## amorphous InGaZnO4, O atom (bonded to 3 In, 1 Ga and 1 Zn; 3.86 Å from the defect) at an O vacancy (charge 0; the missing O was bonded to 1 In, 1 Ga and 2 Zn; nearest metals Zn at 1.5 Å, Ga at 2.0 Å, Zn at 2.3 Å, In at 2.9 Å and Ga at 3.3 Å)
HSE06 on r2SCAN geometries results
remark: such values missed their lab check; a learned potential made the glass
oxygen-17 quadrupolar coupling C_Q: 1.86 MHz

## a-InGaZnO (In:Ga:Zn = 3:1:2), O atom (bonded to 4 In at 2.12 to 2.36 Å), sample 3, generated by quenching, no defect introduced
LAK on r2SCAN geometries results
remark: such values missed their lab check; a learned potential made the glass
oxygen-17 quadrupolar coupling C_Q: 2.88 MHz

## a-InGaZnO (In:Ga:Zn = 3:2:1), O atom (bonded to 3 In and 1 Ga; 2.72 Å from the defect) at an O vacancy (charge 0; the missing O was bonded to 2 In and 2 Ga; nearest metals In at 1.9 Å, Ga at 2.2 Å, In at 2.3 Å, Ga at 2.4 Å and In at 2.9 Å)
LAK on r2SCAN geometries results
remark: such values missed their lab check; a learned potential made the glass
oxygen-17 quadrupolar coupling C_Q: 1.57 MHz

## amorphous Ga-Zn mixed oxide with a molar Ga-to-Zn ratio of 5:1, O atom (bonded to 3 Ga; 2.95 Å from the defect) at an O vacancy (charge +2; the missing O was bonded to 1 Ga and 2 Zn; nearest metals Ga at 2.3 Å, Zn at 2.9 Å, Ga at 2.9 Å, Zn at 2.9 Å and Ga at 3.3 Å)
LAK on r2SCAN geometries results
remark: such values missed their lab check; a learned potential made the glass
oxygen-17 quadrupolar coupling C_Q: 5.20 MHz

## amorphous In-Ga-Zn oxide (In:Ga:Zn = 1:3:2), O atom (bonded to 1 In, 1 Ga and 1 Zn; 3.83 Å from the defect) at interstitial H (charge +1; as a hydroxyl; nearest metals Ga at 2.4 Å, In at 2.7 Å, In at 2.7 Å, Ga at 3.0 Å and Zn at 3.3 Å)
r²SCAN results
remark: such values missed their lab check; a learned potential made the glass; the sign means little, as η is near 1
oxygen-17 quadrupolar coupling C_Q: -4.33 MHz
η (EFG): 1

## amorphous In-Ga-Zn oxide (In:Ga:Zn = 4:2:3), O atom (bonded to 1 In, 1 Ga and 1 Zn; 2.67 Å from the defect) at interstitial H (charge -1; as H on metal; nearest metals In at 1.8 Å, In at 2.1 Å, Zn at 2.5 Å, Ga at 2.5 Å and Zn at 3.2 Å)
r²SCAN results
remark: such values missed their lab check; a learned potential made the glass; usually not the lowest form at this charge
oxygen-17 quadrupolar coupling C_Q: 5.93 MHz
η (EFG): 0.07

## amorphous In-Ga mixed oxide with a molar In-to-Ga ratio of 2:1, O atom (neighbours Ga at 1.88 Å (which has 4 O), Ga at 1.90 Å (4 O), In at 2.13 Å (5 O); 2.63 Å from the defect) at interstitial H (charge -1; as H on metal; nearest metals In at 1.9 Å, Ga at 2.4 Å, In at 2.6 Å, Ga at 2.9 Å and In at 3.0 Å)
LAK on r2SCAN geometries results
remark: such values missed their lab check; a learned potential made the glass; usually not the lowest form at this charge
oxygen-17 quadrupolar coupling C_Q: -4.08 MHz
η (EFG): 0.43

## amorphous In-Ga-Zn oxide (In:Ga:Zn = 1:1:4), O atom (neighbours Zn at 1.95 Å (which has 4 O), Zn at 1.97 Å (3 O), Zn at 2.00 Å (4 O), In at 2.30 Å (5 O); 1.88 Å from the defect) at an O vacancy (charge +2; the missing O was bonded to 1 In and 3 Zn; nearest metals In at 2.0 Å, Zn at 2.4 Å, Zn at 2.4 Å, Zn at 2.5 Å and Zn at 3.1 Å)
HSE06 on r2SCAN geometries results
remark: such values missed their lab check; a learned potential made the glass
oxygen-17 quadrupolar coupling C_Q: -1.89 MHz
η (EFG): 0.38

## amorphous In-Zn mixed oxide with a molar In-to-Zn ratio of 1:3, O atom (bonded to 1 In and 3 Zn; 3.48 Å from the defect) at an O vacancy holding one H (charge -1; as H on metal; the missing O was bonded to 1 In and 3 Zn; nearest metals Zn at 1.5 Å, Zn at 1.7 Å, Zn at 1.8 Å, Zn at 2.6 Å and Zn at 2.9 Å)
r²SCAN results
remark: such values missed their lab check; a learned potential made the glass; metals trap two of the electrons, and in HSE06 such forms are almost never as stable as charge +1; the sign means little, as η is near 1
oxygen-17 quadrupolar coupling C_Q: -2.17 MHz
η (EFG): 0.90

## a-InGaZnO (In:Ga:Zn = 5:1:3), O atom (bonded to 1 Ga and 2 Zn; 3.10 Å from the defect) at interstitial H (charge -1; as H on metal; nearest metals Zn at 1.6 Å, Zn at 1.7 Å, Zn at 2.9 Å, In at 2.9 Å and Ga at 3.0 Å)
LAK on r2SCAN geometries results
remark: such values missed their lab check; a learned potential made the glass; usually not the lowest form at this charge; the sign means little, as η is near 1
oxygen-17 quadrupolar coupling C_Q: 4.72 MHz

## amorphous In-Ga-Zn oxide (In:Ga:Zn = 2:2:1), O atom (bonded to 2 In and 1 Ga; 3.59 Å from the defect) at interstitial H (charge +1; as a hydroxyl; nearest metals Ga at 2.4 Å, Zn at 2.6 Å, In at 2.7 Å, Ga at 2.8 Å and In at 2.9 Å)
HSE06 on r2SCAN geometries results
remark: such values missed their lab check; a learned potential made the glass
oxygen-17 quadrupolar coupling C_Q: 5.21 MHz

## amorphous In-Ga mixed oxide with a molar In-to-Ga ratio of 1:1, O atom (bonded to 3 In and 1 Ga; 2.59 Å from the defect) at an O vacancy holding two H (charge +2; as one H on metal and a hydroxyl; the missing O was bonded to 2 In and 1 Ga; nearest metals Ga at 1.9 Å, In at 2.3 Å, In at 2.3 Å, Ga at 3.6 Å and In at 3.7 Å)
r²SCAN results
remark: such values missed their lab check; a learned potential made the glass
oxygen-17 quadrupolar coupling C_Q: -2.05 MHz
η (EFG): 0.73

## amorphous In-Zn mixed oxide with a molar In-to-Zn ratio of 5:1, O atom (bonded to 3 In at 1.99 to 2.11 Å), sample 1, generated by quenching, no defect introduced
r2SCAN with semicore states results
remark: such values missed their lab check; a learned potential made the glass
oxygen-17 quadrupolar coupling C_Q: 4.70 MHz

## amorphous In-Ga-Zn oxide (In:Ga:Zn = 1:2:1), O atom (bonded to 1 In, 1 Ga and 1 Zn; 3.06 Å from the defect) at an O vacancy holding two H (charge 0; as two H on metals; the missing O was bonded to 1 In, 2 Ga and 1 Zn; nearest metals Ga at 1.8 Å, Ga at 2.1 Å, In at 2.1 Å, Zn at 2.6 Å and Zn at 3.6 Å)
LAK on r2SCAN geometries results
remark: such values missed their lab check; a learned potential made the glass
oxygen-17 quadrupolar coupling C_Q: 4.71 MHz

## amorphous Ga-Zn mixed oxide with a molar Ga-to-Zn ratio of 1:2, O atom (bonded to 3 Ga at 1.84 to 1.90 Å), sample 2, generated by quenching, no defect introduced
r²SCAN results
remark: such values missed their lab check; a learned potential made the glass
oxygen-17 quadrupolar coupling C_Q: 4.72 MHz
η (EFG): 0.32

## amorphous In-Ga-Zn oxide (In:Ga:Zn = 2:1:1), O atom (bonded to 3 In and 1 Zn; 3.28 Å from the defect) at an O vacancy (charge +2; the missing O was bonded to 2 In and 1 Zn; nearest metals In at 2.5 Å, In at 2.5 Å, Zn at 2.6 Å, Ga at 2.7 Å and Ga at 3.4 Å)
r²SCAN results
remark: such values missed their lab check; a learned potential made the glass
oxygen-17 quadrupolar coupling C_Q: 2.20 MHz
η (EFG): 0.63

## amorphous In-Zn mixed oxide with a molar In-to-Zn ratio of 1:2, O atom (bonded to 2 In and 2 Zn at 1.94 to 2.34 Å), sample 2, generated by quenching, no defect introduced
r²SCAN results
remark: such values missed their lab check; a learned potential made the glass; the sign means little, as η is near 1
oxygen-17 quadrupolar coupling C_Q: -2.04 MHz
η (EFG): 0.92

## amorphous form of In2O3, O atom (bonded to 4 In; 3.05 Å from the defect) at an O vacancy holding two H (charge 0; as two H on metals; the missing O was bonded to 4 In; nearest metals In at 2.0 Å, In at 2.2 Å, In at 2.3 Å, In at 2.6 Å and In at 3.7 Å)
r²SCAN results
remark: such values missed their lab check; a learned potential made the glass
oxygen-17 quadrupolar coupling C_Q: -2.10 MHz
η (EFG): 0.30

## amorphous In-Zn mixed oxide with a molar In-to-Zn ratio of 1:5, O atom (bonded to 1 In and 3 Zn; 2.52 Å from the defect) at an O vacancy (charge 0; the missing O was bonded to 1 In and 3 Zn; nearest metals Zn at 1.7 Å, Zn at 1.8 Å, Zn at 2.1 Å, In at 2.2 Å and Zn at 2.9 Å)
LAK on r2SCAN geometries results
remark: such values missed their lab check; a learned potential made the glass; it may ionize in a larger cell
oxygen-17 quadrupolar coupling C_Q: 2.34 MHz

## a-InGaZnO (In:Ga:Zn = 4:1:1), O atom (bonded to 2 In and 2 Ga; 2.62 Å from the defect) at an O vacancy holding one H (charge -1; as H on metal; the missing O was bonded to 2 In and 2 Ga; nearest metals Ga at 1.8 Å, Ga at 2.2 Å, In at 2.3 Å, In at 2.3 Å and Ga at 3.4 Å)
HSE06 on r2SCAN geometries results
remark: such values missed their lab check; a learned potential made the glass; the structure isn't a minimum in HSE06; it may ionize in a larger cell; metals trap two of the electrons, and in HSE06 such forms are almost never as stable as charge +1
oxygen-17 quadrupolar coupling C_Q: 2.72 MHz

## amorphous In-Ga-Zn oxide (In:Ga:Zn = 2:3:1), O atom (bonded to 3 In; 3.28 Å from the defect) at an O vacancy holding one H (charge +1; as H on metal; the missing O was bonded to 1 In and 2 Ga; nearest metals Ga at 1.7 Å, In at 2.0 Å, Ga at 2.8 Å, Ga at 2.9 Å and Ga at 3.3 Å)
LAK on r2SCAN geometries results
remark: such values missed their lab check; a learned potential made the glass
oxygen-17 quadrupolar coupling C_Q: 2.73 MHz

## amorphous In-Ga mixed oxide with a molar In-to-Ga ratio of 3:1, O atom (bonded to 2 In and 1 Ga; 3.67 Å from the defect) at an O vacancy (charge 0; the missing O was bonded to 4 In; nearest metals In at 1.8 Å, In at 2.2 Å, In at 2.3 Å, In at 2.4 Å and Ga at 3.6 Å)
HSE06 on r2SCAN geometries results
remark: such values missed their lab check; a learned potential made the glass
oxygen-17 quadrupolar coupling C_Q: 6.32 MHz

## amorphous In-Zn mixed oxide with a molar In-to-Zn ratio of 2:1, O atom (bonded to 2 In and 2 Zn at 1.92 to 2.39 Å), sample 1, generated by quenching, no defect introduced
r2SCAN with semicore states results
remark: such values missed their lab check; a learned potential made the glass
oxygen-17 quadrupolar coupling C_Q: 1.43 MHz

## amorphous Ga-Zn mixed oxide with a molar Ga-to-Zn ratio of 2:1, O atom (bonded to 2 Ga and 1 Zn; 2.85 Å from the defect) (the higher in coupling of 2 such) at an O vacancy holding two H (charge 0; as two H on metals; the missing O was bonded to 3 Ga; nearest metals Ga at 1.6 Å, Ga at 2.2 Å, Ga at 3.1 Å, Zn at 3.2 Å and Ga at 3.3 Å)
HSE06 on r2SCAN geometries results
remark: such values missed their lab check; a learned potential made the glass
oxygen-17 quadrupolar coupling C_Q: 5.56 MHz

## amorphous In-Ga-Zn oxide (In:Ga:Zn = 2:1:3), O atom (bonded to 2 In and 2 Zn; 2.66 Å from the defect) at an O vacancy (charge +2; the missing O was bonded to 1 In, 1 Ga and 2 Zn; nearest metals Zn at 2.1 Å, Zn at 2.1 Å, In at 2.4 Å, Ga at 2.6 Å and In at 3.0 Å)
r²SCAN results
remark: such values missed their lab check; a learned potential made the glass
oxygen-17 quadrupolar coupling C_Q: -2.43 MHz
η (EFG): 0.67

## a-InGaZnO (In:Ga:Zn = 5:1:6), O atom (bonded to 2 In and 2 Zn at 2.04 to 2.20 Å), sample 2, generated by quenching, no defect introduced
r2SCAN with semicore states results
remark: such values missed their lab check; a learned potential made the glass; the sign means little, as η is near 1
oxygen-17 quadrupolar coupling C_Q: -3.84 MHz

## a-InGaZnO (In:Ga:Zn = 1:1:2), O atom (bonded to 1 In, 1 Ga and 1 Zn; 3.82 Å from the defect) at interstitial H (charge +1; as a hydroxyl; nearest metals Zn at 2.3 Å, Zn at 2.6 Å, Zn at 2.6 Å, In at 2.7 Å and In at 2.8 Å)
HSE06 on r2SCAN geometries results
remark: such values missed their lab check; a learned potential made the glass
oxygen-17 quadrupolar coupling C_Q: 5.92 MHz

## a-InGaZnO (In:Ga:Zn = 10:1:1), O atom (bonded to 2 In, 1 Ga and 1 Zn at 1.83 to 2.33 Å), sample 2, generated by quenching, no defect introduced
LAK on r2SCAN geometries results
remark: such values missed their lab check; a learned potential made the glass
oxygen-17 quadrupolar coupling C_Q: 3.22 MHz